Calculated properties

Ni3Si (Pm-3m), W on Si's site by DFT (r2SCAN) => QTAIM atomic charge q(W) 0.89 e, μ(W) 0 Bohr magnetons, relaxation volume ΔV_rel 5.3 Å³, nearest W–Ni separation 2.48 Å
Mo3Si (Pm-3n), W on Si's site by DFT (r2SCAN) => QTAIM atomic charge q(W) -0.19 e, μ(W) 0 Bohr magnetons, relaxation volume ΔV_rel 6.4 Å³, nearest W–Mo separation 2.77 Å
bare W(110), surface W atom (bonded to 10 W, and to Al of the adsorbate; level with the adsorbate-free surface's top heavy atom; W-W 2.69 to 3.17 Å, W-adsorbate Al 3.14 Å) beside the adsorbed product of the step AlCl3 → AlCl2* + Cl*, coverage 0.88 per nm² by r2SCAN on r2SCAN+rVV10 geometries (remark: the product may have lower forms) => Bader charge on W in the ground state -0.01 e, final-state partial charge on W from Bader analysis, including the charge of the core hole -0.61 e
2H-WSe2 (P63/mmc), P on Se's site next to Re on W's site, 2H polytype, at the measured lattice, charge 0 by DFT (r2SCAN) => mean QTAIM charge q(W) of 2 atoms 2.6 Å from the centre of the defect 1.07 e, mean QTAIM charge q(Se) of 3 atoms 2.6 Å from the centre of the defect -0.45 e, 2-atom average QTAIM charge for the lower-valued of 2 kinds of Se site 3.5 Å from the defect centre -0.54 e, mean Bader charge on the 2 Se atoms in the higher-valued of 2 groups at 3.5 Å from the defect centre -0.47 e, mean QTAIM charge q(W) of 2 atoms 3.5 Å from the centre of the defect 1.11 e, mean QTAIM charge q(Se) of 2 atoms 4.2 Å from the centre of the defect -0.54 e
cubic rhodium aluminide (RhAl) (Pm-3m), W_Rh by DFT (r2SCAN) => QTAIM atomic charge q(W) -2.68 e, μ(W) 0 Bohr magnetons, relaxation volume ΔV_rel 3.9 Å³, nearest W–Al separation 2.58 Å, nearest W–Rh separation 3.03 Å
2H-tungsten disulfide (P63/mmc), C_S-Mo_W, 2H polytype, at the measured lattice, charge 0, atom: W with 1 C at 2.02 Å and 5 S at 2.41 to 2.43 Å, 2.0 Å from the defect by DFT (r2SCAN) => ground-state Bader charge of W 1.46 e, shift in the QTAIM atomic charge of W from its value in the defect-free crystal 0.08 e
amorphous Cu50Zr50 with one Zr atom replaced by W, mean value over the sites sampled by DFT (r2SCAN) (remark: a learned potential made the glass) => Bader effective charge of W, positive for electron loss -0.76 e, Bader volume of W 23.0 Å³, W magmom 0 Bohr magnetons, shortest interatomic distance from W 2.73 Å
W(110)/m-HfO2(010)/W(110) MIM structure with 5.6 added oxygen atoms per nm², W atom (bonded to 10 W at 2.59 to 3.18 Å, 1 Si at 2.68 Å and 1 Hf at 3.34 Å; bonded to the added Si; in the electrode's outer plane) at Si on Hf's site (2.0 Å into the monoclinic HfO2(010) from the electrode's outer plane) in a stack by DFT (r2SCAN) (remark: one small model of the interface; includes a wider rearrangement of the stack) => Bader charge on W in the ground state -0.02 e